DFT (r2SCAN) gives IrRhHf2 (Cmcm) a field gradient Vzz (Rh) of 6.20 ×10²¹ V/m² and a field gradient's asymmetry (Rh) of 0.38.

r²SCAN+rVV10 gives RbHTe (Amm2) a field gradient Vzz (H) of 3.04 ×10²¹ V/m², a field gradient's asymmetry (H) of 0.01, a quadrupole coupling size (H) of 0.210 MHz, a highest NQR line (H) of 0.158 MHz, a field gradient Vzz (Te) of 86.8 ×10²¹ V/m² and a field gradient's asymmetry (Te) of 0.00.